DFT results

DFT (r2SCAN) run on low-density amorphous InGaZnO4 (5.24 g/cm³), O atom (bonded to 2 In and 1 Zn; 3.64 Å from the defect) at an O vacancy (charge 0; the missing O was bonded to 1 In and 2 Zn; nearest metals Zn at 1.6 Å, In at 1.8 Å, Zn at 2.1 Å, Zn at 3.8 Å and In at 4.0 Å) (remark: such values missed their lab check; a learned potential made the glass) finished: nuclear quadrupole coupling constant C_Q of ¹⁷O = 2.25 MHz, EFG asymmetry parameter η = 0.41